Simulation summary

ruthenium monosilicide in Pm-3m, beryllium diffusion by exchange with a vacancy, at a Si lattice site with a paired Si vacancy, rich limits bounded by the pure elements or by spontaneously forming vacancies, no competing compounds included | r2SCAN (remark: this method missed its lab check; may not be converged with the cell's size; diffusion in real samples may be far faster) | Ea for diffusion, equilibrium cv, Ru-rich 2.40 eV | Ea for diffusion, equilibrium cv, Si-rich 2.67 eV
α-quartz SiO2(0001) with 9.7 geminal silanols per nm², after 6.3 exchanges per nm² of OH for Cl, one impact of a neutral 50 eV Ar atom, incident along the normal, on a line that passes 1.52 Å from Cl 0.7 Å above the top and 1.33 Å from O 2.2 Å below the top, slab at 0 K, depths below the host's highest atom, negative above it | r²SCAN molecular dynamics (remark: the total energy wasn't well conserved; one trajectory, not a mean) | lattice kinetic energy of the slab at time 27 fs 5.87 eV | lattice kinetic energy of the slab at time 31.9 fs 7.28 eV | lattice kinetic energy of the slab at time 41.8 fs 12.15 eV | lattice kinetic energy of the slab at time 49.9 fs 18.10 eV | lattice kinetic energy of the slab at time 104.9 fs 18.81 eV | lattice kinetic energy of the slab at time 278.9 fs 14.51 eV
O vacancy near the interface of monoclinic-phase ZrO2(001) on an amorphous SiO2 layer, 1.9 Å deep in the a-SiO2 layer measured from interface 2, bonded to 2 Si | HSE06 (remark: one site in one model) | net spin polarization N↑ − N↓ in charge state +2 0.00 μB | shortest Si-Si distance across the vacancy in charge state +2 4.97 Å
hydroxylated monoclinic HfO2(001), with 7.6 bridging OH per nm², C atom (in C9H21O3Ti; bonded to 3 H and C; one of 6 alike) of the adsorbed product of the step O-H* + Ti(OiPr)4 → O-Ti(OiPr)3* + iPrOH, coverage 0.95 per nm² | r²SCAN ΔSCF on r²SCAN+rVV10 geometries (remark: its lab check passed, but had no case like this; the product may have lower forms) | C 1s core-level binding energy (CLBE, from the surface's pre-adsorption vacuum level, aligned to one measured peak) 289.80 eV
RuO2/o-Hf0.5Zr0.5O2/RuO2 stack in short circuit ((001)-oriented Pca2_1 film, O-terminated (100) electrodes), 8 cation planes thick, ordered alloy, rutile RuO2 strained to fit the film, abrupt single-domain model, polarization counted from cubic fluorite, with 1/2 O added for each outermost cation at its top interface, polarized toward the top interface, planes counted from the interface that the polarization points away from | r²SCAN+rVV10 (remark: not checked against measurements) | mean cation Bader charge q_Bader in cation plane 1 2.66 e | mean cation Bader charge q_Bader in cation plane 2 2.67 e | mean cation Bader charge q_Bader in cation plane 3 2.67 e | mean cation Bader charge q_Bader in cation plane 4 2.67 e | mean cation Bader charge q_Bader in cation plane 5 2.67 e | mean cation Bader charge q_Bader in cation plane 6 2.67 e
a-Si:H with 10 at.% H (H12Si108 model), reaction Si-H + CH3OH → Si-OCH3 + H2 of one molecule with one Si-H bond, cleaving one typical 1.5 Å bond, attacked Si center with r_Si–H = 1.50 Å and r_Si–Si = 2.33/2.35/2.48 Å, leaving H coordinated by 1 Si | r²SCAN on r²SCAN+rVV10 geometries (remark: the same calculation in r2SCAN+rVV10 missed its lab check on reaction energies; a learned potential made the glass; some cells of the glass have a lower form) | energy change on reaction (starting from the free gas and the empty glass, by-product lost to the gas phase, negative if energetically favoured) 0.22 eV
missing O atom with added F near the SiO2/Si(001) interface (model 3), Si side of interface 1, d = 0.3 Å | HSE06 (remark: one site in one model; not checked against measurements) | binding energy Eb referenced to an isolated F atom, positive for a bound state, with the defect charge unchanged at 0 4.16 eV | fluorine binding energy referenced to the free atom for a Fermi level at the silicon valence band edge (positive when bound) 5.17 eV | F detachment energy to a free atom (electron chemical potential at Si midgap, positive if bound) 4.61 eV | energy gained on binding a free fluorine atom when the Fermi level lies at the conduction band minimum of silicon 4.37 eV
alpha-Al2O3 in R-3c, Na on Al's site, charge +1, spin 3/2, about C3 symmetry, nucleus: Al with 6 O at 1.83 to 2.00 Å, 1.86 Å from the atom with the most spin, mean of 3 alike | r²SCAN on HSE06 geometries (remark: the ground state is unsure; the isotropic part lacks core polarization) | a_iso(²⁷Al) -5.54 MHz | ²⁷Al dipolar hyperfine coupling b (A∥ = a_iso + 2b) 0.26 MHz
amorphous In-Ga oxide (In:Ga = 2:1), O atom (neighbours Ga at 1.92 Å (which has 6 O), Ga at 1.97 Å (5 O), In at 2.06 Å (5 O); 2.52 Å from the defect) at an O vacancy (charge 0; the missing O was bonded to 2 In and 1 Ga; nearest metals Ga at 1.5 Å, In at 1.9 Å, In at 2.4 Å, In at 3.2 Å and Ga at 3.3 Å), 1 eV broadening, energy scale calibrated to ZnO's measured peak | r²SCAN with half a core hole (remark: such values missed their lab check; a learned potential made the glass) | rising-edge energy at 0.25 Mb in the O K-edge absorption spectrum 531.72 eV | normalized first moment of the O K-edge XAS spectrum over 528–548 eV 539.12 eV | X-ray absorption peak energy Ep (O K edge, 1st of 3 peaks) 534.5 eV | O K-edge NEXAFS peak energy (2nd peak out of 3) 538.1 eV | energy position of peak 3 of 3 in the O K-edge absorption spectrum 542.1 eV
transition state of the gas-phase ligand exchange Ru(C2H5)Cp(CO)2 + TiCl4 → RuCpCl(CO)2 + Ti(C2H5)Cl3, reaction path with spin multiplicity 1 | ωB97X-D3(BJ) | magnitude of ν_imag 138 cm^-1 | Hirshfeld group charge Q of the atoms originating from the first reactant 0.51 e
amorphous indium gallium oxide with an atomic In:Ga ratio of 3:1, O atom (bonded to 4 In at 2.09 to 2.41 Å), pristine, quenched model 8 | HSE06 on r²SCAN geometries (remark: such values missed their lab check; a learned potential made the glass; the sign means little, as η is near 1) | ¹⁷O quadrupolar coupling constant C_Q 3.18 MHz
Ru(cyclo[CH2CHCHCHCHCH])(CO)3 adsorbed on Ru(10-15) precovered with 5.9 CO per nm², 1.69 nm² cell | rev-vdW-DF2 (remark: an adsorbate's ring lies on the surface, and has nearly left its metal; an adsorbed state may be short-lived) | net charge of the adsorbed species by Bader analysis -0.81 e | ΔWF on adsorption -0.71 eV | wavenumber of the stiffest harmonic adsorbate mode 3064 cm^-1
gaseous Nb(iPr)F4⁻, doublet, anion of: tetrafluoro(isopropyl)niobium | ωB97X-D3(BJ) | centre-to-ligand Nb–C distance 2.174 Å | shortest Nb–F bond length (central atom to ligand) 1.906 Å | longest centre–ligand distance r_max(Nb–F) 1.998 Å | smallest C–Nb–F valence angle 89 degrees | largest C–Nb–F bond angle 111 degrees | smallest ∠(F–Nb–F) 89 degrees
gaseous Al(acac)3, name: tris(acetylacetonato)aluminium | G0W0@ωB97X-D3(BJ)//ωB97X-D3(BJ) (remark: not checked against measurements) | negative of the energy of occupied level 14 relative to vacuum, counted from the highest, degenerate levels grouped 14.8 eV | negative of the energy of occupied level 15 relative to vacuum, counted from the highest, degenerate levels grouped 15.1 eV | negative of the energy of occupied level 16 relative to vacuum, counted from the highest, degenerate levels grouped 15.9 eV | negative of the energy of occupied level 17 relative to vacuum, counted from the highest, degenerate levels grouped 16.2 eV | negative of the energy of occupied level 18 relative to vacuum, counted from the highest, degenerate levels grouped 16.8 eV | negative of the energy of occupied level 19 relative to vacuum, counted from the highest, degenerate levels grouped 17.3 eV
amorphous In-Ga-Zn-O (In:Ga:Zn = 2:1:1), O atom (bonded to 1 In, 1 Ga and 2 Zn; 2.97 Å from the defect) at an O vacancy holding one H (charge -1; as H on metal; the missing O was bonded to 1 In, 1 Ga and 1 Zn; nearest metals Zn at 1.5 Å, Ga at 1.8 Å, In at 2.0 Å, Ga at 2.7 Å and Zn at 3.5 Å) | HSE06 on r²SCAN geometries (remark: such values missed their lab check; a learned potential made the glass; the structure isn't a minimum in HSE06; it may ionize in a larger cell; metals trap two of the electrons, and in HSE06 such forms are almost never as stable as charge +1) | ¹⁷O quadrupolar coupling constant C_Q 2.65 MHz
amorphous InGaZnO4, O atom (bonded to 2 In and 1 Ga; 2.96 Å from the defect) at an O vacancy with one H 3.5 Å away (charge -1; as H on metal; the missing O was bonded to 3 In and 1 Zn; the metals nearest to the vacant site are Zn at 1.5 Å, Zn at 1.7 Å, Zn at 1.8 Å, Zn at 2.4 Å and Zn at 3.2 Å) | LAK on r²SCAN geometries (remark: such values missed their lab check; a learned potential made the glass; metals trap two of the electrons, and in HSE06 such forms are almost never as stable as charge +1; includes a lasting rearrangement of the glass) | ¹⁷O quadrupolar coupling constant C_Q 2.96 MHz
one O atom on suspended 1H-WSe2 monolayer with a closest-spaced top–bottom pair of Se vacancies | RPBE-D3(0) on r²SCAN+rVV10 geometries (remark: r2SCAN+rVV10 missed the one such barrier measured; bonds of the sheet break open; only between two bound sites, not for getting free; assumes that the spin changes freely; leaving the opening costs more; partly strain, at r2SCAN+rVV10's lattice constant) | activation energy for crossing the sheet from the site where it lands 1.78 eV
interstitial hydrogen in amorphous indium tungsten oxide (In:W = 5:1), EF = E_CBM, μ = ½E(H2) | r2SCAN (remark: a learned potential made the glass; not checked against measurements; single trapped electrons weren't searched, and may be lower in hybrids) | site-to-site variation (standard deviation) of ΔHf for the defect with charge +1 0.22 eV | site-to-site variation (standard deviation) of ΔHf for the defect with charge -1 0.28 eV | SD over sites of the formation energy E_f in the -1 charge state (non-hydride configurations excluded at -1) 0.27 eV
hafnium(III) nitride in Fm-3m, free-standing 0.45 nm thick (100) film, at 300 K, for charge transport in the [011] direction in a slab of 2 atomic planes | PBEsol + non-self-consistent spin-orbit coupling on rescaled r²SCAN geometries (remark: not checked against measurements) | conductance per unit width in the ballistic limit (Fermi energy shifted by -0.2 eV) 7.21 G₀/nm | conductance per unit width in the ballistic limit (Fermi energy shifted by -0.1 eV) 7.64 G₀/nm | conductance per unit width in the ballistic limit (Fermi energy shifted by +0.1 eV) 7.29 G₀/nm | conductance per unit width in the ballistic limit (Fermi energy shifted by +0.2 eV) 7.11 G₀/nm
the gas-phase protolysis MoI4 + (CH3)3CNH2 → Mo((CH3)3CNH)I3 + HI | transition-state theory with Eckart tunneling on PBE0-D3(BJ)//ωB97X-D3(BJ) (remark: the same calculation in ωB97M-V missed its lab check on rates) | log₁₀ of the second-order rate constant (cm³ molecule⁻¹ s⁻¹) in the infinite-pressure limit at 100 °C -19.3 | log₁₀ of the second-order rate constant (cm³ molecule⁻¹ s⁻¹) in the infinite-pressure limit at 200 °C -18.5 | log₁₀ of the second-order rate constant (cm³ molecule⁻¹ s⁻¹) in the infinite-pressure limit at 300 °C -17.8 | log₁₀ of the second-order rate constant (cm³ molecule⁻¹ s⁻¹) in the infinite-pressure limit at 400 °C -17.4
interstitial N in the subsurface of Si-terminated NbSi2(10-12), N coverage 9.8 atoms/nm² (10 per cell), most weakly bound atom at its most stable site 2.15–4.3 Å below the surface, the rest staying adsorbed | RPBE on rescaled rev-vdW-DF2 geometries (remark: the same calculation in rev-vdW-DF2 missed its lab check on pure metals; the layer reconstructs the surface, and other reconstructions may be lower) | relative energy vs. surface N 1.13 eV
MgZn3Se4 in P-43m, interstitial K, an ordered alloy, with the pure elements as reservoirs | r²SCAN with HSE06 band edges (remark: a lower state may be missing; not checked against measurements) | defect formation energy with EF halfway between the VBM and CBM 0.96 eV | defect charge state q (EF at midgap) 1 e
the gas-phase dissociative ionization e⁻ + BMe2(SiMe3) → BMe(SiMe3) + CH3⁺ + 2 e⁻ | r²SCAN-D4//ωB97X-D3(BJ) (remark: not checked against measurements) | thermochemical threshold Eth(0 K) 14.06 eV
Ga vacancy near the Al2SiO5/GaN(0001) interface, 4.1 Å into the GaN from interface 2 (N-face (000-1) GaN against Al2SiO5), site bonded to 4 N | HSE06 (remark: one site in one model; a nearby site is lower; a lower state of another sort isn't counted; this method missed its lab check) | effective correlation energy U for defect charge q = -2 0.37 eV